Simulation summary

compound	symmetry	case	method	remark	⁷³Ge principal hyperfine coupling constant of smallest magnitude [MHz]	⁷³Ge A-tensor principal component (second largest in magnitude) [MHz]	⁷³Ge principal hyperfine coupling constant (largest in magnitude) [MHz]
diamond-cubic Ge	Fd-3m	W on Ge's site, at the measured lattice, charge 0, spin 1, about Td symmetry, nucleus: Ge with 3 Ge at 2.45 Å and 1 W at 2.48 Å, 2.48 Å from the atom with the most spin, mean of 4 alike	HSE06	the isotropic part lacks core polarization	15.6	15.6	17.9
bixbyite Y2O3	-	Ge–Ge complex (Ge_Y–Ge_Y), charge -1, spin 1/2, on the Y site with 6 O at a mean 2.28 Å and the Y site with 6 O at a mean 2.28 Å, about C1 symmetry, nucleus: Ge with 3 O at 1.92 to 2.03 Å, part of the defect, 3.73 Å from the atom with the most spin	HSE06	this charge is never the stable one; the isotropic part lacks core polarization	-0.67	-0.75	-1.00
zinc-blende SiGe	-	substitutional Ni impurity at the Si site, an ordered alloy, charge +1, spin 1/2, about C3v symmetry, nucleus: Ge with 1 Ni at 2.31 Å and 3 Si at 2.41 Å, 2.31 Å from the atom with the most spin	HSE06	sensitive to the k-mesh; rough, as it's sensitive to the k-mesh; the isotropic part lacks core polarization	-62.9	-62.9	-90.7
α-Al2O3	R-3c	Ge on Al's site next to Mg on Al's site, charge +1, spin 1/2, about C1 symmetry, nucleus: Ge with 6 O at 1.86 to 1.95 Å, part of the defect, 4.0 Å from the atom with the most spin	HSE06	HSE06, which gave the structure, may spread the hole too far; the isotropic part lacks core polarization	0.05	-0.05	0.06